Computed values

crystal, system, method, remark, ionization energy [eV]
Hf2 S3 Se3 Ti1, 2D sheet, DFT-HSE06, -, 6.1
S1 Se1 W1, "2D sheet, biaxial strain ε_∥ = +1%", DFT-PBEsol, doubtful, 5.8
Bi2 Se1 Te2, 2D sheet, AM05, doubtful, 5.9
copper indium selenide, "2D sheet, constrained to the CuInTe2 lattice", SCAN, -, 5.5